DFT results

With r2SCAN+rVV10, we obtain for the reaction O-H* + MoO2Cl2 → O-MoO2Cl* + HCl on aminated m-HfO2(001) with 3.8 bridging NH2/nm² and 3.8 bridging OH/nm² (1.06 nm² cell) (remark: this method missed its lab check on barriers; a lower path may exist; the products lie above the transition state; the saddle may be that of another motion; the slab has a lower form) a ΔE‡ (from the adsorbed state) of 1.20 eV and a transition-state energy relative to the separated reactants of -0.72 eV.
Calculations on the reaction Ru(cymene)(chd) → Ru(cymene)* + chd* (Ru(cymene)(chd) = (1,3-cyclohexadiene)(p-cymene)ruthenium) at a full inhibitor layer of acetic acid (bound by AcOH → C2H3O2* + ½ H2; 5.6 per nm²), less one molecule per cell, on clean (100) surface of TiN (1.78 nm² cell, gas at 10 Pa) with transition-state theory on rev-vdW-DF2//r2SCAN+rVV10 (remark: not checked against measurements; from a constrained structure, not a true saddle; with estimated vibrations) yield a log10 k_fwd (k_fwd in s⁻¹, adsorbed reactant) at 250 °C of -40.0.
With transition-state theory on ωB97M-V//r2SCAN+rVV10, we obtain for the reaction O-H* + CoCp(CO)2 → O-Co(CO)2* + CpH (CoCp(CO)2 = dicarbonyl(cyclopentadienyl)cobalt) at a full inhibitor layer of bis(dimethylamino)dimethylsilane (bound by SiMe2(NMe2)2 + H* → SiC4H12N* + C2H7N; 2.1 per nm²), less one molecule per cell, on non-crystalline SiO2 with 4.1 surface OH groups per square nanometer (1.45 nm² cell, gas at 10 Pa) (remark: not checked against measurements; one patch of a glass that a learned potential made; the reference layer relaxed to a lower form; the slab has a lower form; with estimated vibrations) a log10 k_fwd (k_fwd in s⁻¹, adsorbed reactant) at 250 °C of -9.0.
With optB88-vdW//r2SCAN+rVV10, we obtain for an inhibitor layer of butanethiol (bound by BuSH → C4H9S* + ½ H2) on W(110), with half a layer of O in threefold hollows (2×1) (1.70 nm² cell) (remark: r2SCAN+rVV10 missed its lab check on layers' densities and losses) a reaction energy per additional molecule on increasing the coverage from 0 to 0.6 nm⁻² of -2.05 eV.
With r2SCAN+rVV10, we obtain for tricarbonyl(trimethylenemethane)ruthenium adsorbed on a full inhibitor layer of FC6H4NH2 (bound by FC6H4NH2 → C6H5NF* + ½ H2; 2.5 per nm²) on bare Ru(0001) (1.57 nm² cell) (remark: not checked against measurements) an adsorption energy for molecular (undissociated) adsorption, negative if favorable of -0.71 eV.
With r2SCAN+rVV10, we obtain for tricarbonyl(trimethylenemethane)ruthenium adsorbed on a full inhibitor layer of imidazole (bound by imidazole → C3H3N2* + ½ H2; 6.1 per nm²) on Cu(111) (clean surface) (1.48 nm² cell) (remark: not checked against measurements) an adsorption energy for molecular (undissociated) adsorption, negative if favorable of -0.45 eV.